Calculated properties

At the LDA level, the (110) face of B2 ruthenium monosilicide (12.4 Å thick) (remark: doubtful: it includes the strain energy of another functional's geometry) shows a surface energy of 1.99 J m-2. Experimentally, TiO2 (rutile, P42/mnm) has a mean surface energy of 2.2 J/m² (calorimetry). At the LDA level, the (001) surface of TiO2(B) in C2/m (6.3 Å film) (remark: doubtful: it includes the strain energy of another functional's geometry) shows a surface energy of 0.87 J m-2. At the PET-OMat-S (machine-learned potential) level, the (110) surface of Co2PtNiAl4 in P4/mmm (4.0 Å film) shows a surface energy of 1.78 J m-2. According to r2SCAN, the (11$\bar{2}$0) face of ordered Sr$_{0.2}$Ca$_{0.8}$S in R$\bar{3}$m, rhombohedral (4.0 Å thick) (remark: doubtful: it includes the strain energy of another functional's geometry) has a surface energy of 0.86 J m-2. When Pd (fcc, Fm-3m) is measured, the mean surface energy is 2.1 J/m². According to PBEsol, the (001) face of face-centered cubic palladium (13.8 Å thick) (remark: doubtful: it includes the strain energy of another functional's geometry) has a surface energy of 2.02 J m-2. At the PBEsol level, the (010) face of PdNiGeSi in Pmc2$_{1}$, orthorhombic (5.9 Å thick) shows a surface energy of 1.82 J m-2. At the MACE-MPA-0 (machine-learned potential) level, the (010) face of ZrP$_{2}$ (zirconium diphosphide) in Pnma, orthorhombic (5.2 Å thick) shows a surface energy of 1.31 J m-2. According to PBE, the (11$\bar{2}$0) face of rosiaite-type strontium metaantimonate (5.4 Å thick) has a surface energy of 0.91 J m-2. Experimentally, Ni (Fm-3m) has a mean surface energy of 1.81 J/m² (at the melting point). At the MEAM (force field) level, the (110) face of Ni (nickel) in Fm$\bar{3}$m, cubic (11.0 Å thick) shows a surface energy of 2.03 J m-2. At the PET-OMAD-S (machine-learned potential) level, the (11$\bar{2}$0) face of CuPt-type In$_{0.5}$Al$_{0.5}$P (6.0 Å thick) shows a surface energy of 0.85 J m-2. At the PBE level, the (10$\bar{1}$0) face of Pt$_{2}$B in P6$_{3}$/mmc, hexagonal (5.1 Å thick) shows a surface energy of 1.13 J m-2. According to PBEsol, the (110) surface of GdS in Fm-3m (3.9 Å film) (remark: not the ground state) has a surface energy of 1.24 J m-2.